Cl4OOsTl (C2/m), atomically thin sheet, 2 layers by LDA (remark: doubtful) -> cleaving energy 0.3 J m⁻²
H4IP (P4/nmm), atomically thin sheet, 2 layers by vdW-DF-C09 -> cleaving energy 0.9 J m⁻²
Hf2Se4Te2Ti (C2/m), atomically thin sheet, 2 layers by r2SCAN+D3(BJ) -> cleaving energy 0.4 J m⁻²
ordered Sn0.5Ge0.5Sb2Te4 (Pm), atomically thin sheet, 1 layer by rVV10 -> cleaving energy 0.5 J m⁻²
Hf3S4Se2 (P31m), atomically thin sheet, 2 layers by HSE06+D3 -> cleaving energy 0.3 J m⁻²
Sn2Se3 (tin sesquiselenide) (R-3m), atomically thin sheet, 3 layers by rVV10 (remark: doubtful) -> cleaving energy 0.5 J m⁻²
Ga5InSe3Te3 (Cm), atomically thin sheet, 1 layer by HSE06+D3 -> cleaving energy 0.2 J m⁻²
ZnTe (zinc telluride) (R-3m), atomically thin sheet, 2 layers by PET-MAD-S 1.6+D3(BJ) (machine-learned potential) -> cleaving energy 0.3 J m⁻²
Bi2S2Se (R-3m), atomically thin sheet, 2 layers by HSE06+D3 -> cleaving energy 0.2 J m⁻²
WSnS4 (C2/m), sheet, 4 layers by r2SCAN+D3(BJ) (remark: doubtful) -> cleaving energy 0.3 J m⁻²
Pb2SBr2 (Cmcm), sheet, 2 layers by rev-vdW-DF2 -> cleaving energy 0.4 J m⁻²
Nb3S4 (P-3m1), atomically thin sheet, 1 layer by r2SCAN+D3(BJ)-ATM+SOC -> cleaving energy 0.3 J m⁻²
Sb2SeTe2 (C2/m), atomically thin sheet, 2 layers by PET-OMAD-S+D3(BJ) (machine-learned potential) -> cleaving energy 0.8 J m⁻²
F2O6P2Zr (P-3m1), atomically thin sheet, 1 layer by r2SCAN+D3(BJ) -> cleaving energy 0.3 J m⁻²
SbVS4 (P2/m), sheet, 1 layer by rev-vdW-DF2 -> cleaving energy 0.3 J m⁻²
UO2F2 (R-3m), sheet, 4 layers by r2SCAN+D3(BJ) -> cleaving energy 0.2 J m⁻²
BrGaS (Pmn2_1), atomically thin sheet, 3 layers by r2SCAN+D3(BJ) -> cleaving energy 0.2 J m⁻²
ordered ZrSe0.5Te1.5 (P-3m1), atomically thin sheet, 3 layers by r2SCAN+D3(BJ) -> cleaving energy 0.4 J m⁻²
SbSe2 (C2/m), sheet, 2 layers by HSE06+D3 -> cleaving energy 0.3 J m⁻²
HfS2 (R-3m), sheet, 4 layers by HSE06+D3 -> cleaving energy 0.3 J m⁻²
TiCl2 (titanium dichloride) (R3m), atomically thin sheet, 3 layers by PET-MAD-S 1.6+D3(BJ) (machine-learned potential) -> cleaving energy 0.3 J m⁻²
Ge6SnTe8 (R-3), atomically thin sheet, 1 layer by rev-vdW-DF2 -> cleaving energy 0.4 J m⁻²
SSeW (Pm), atomically thin sheet, 4 layers by PET-OMAD-S+D3(BJ) (machine-learned potential) -> cleaving energy 1.0 J m⁻²
tetragonal tin monoxide, atomically thin sheet, 3 layers by r2SCAN+D3(BJ) -> cleaving energy 0.5 J m⁻²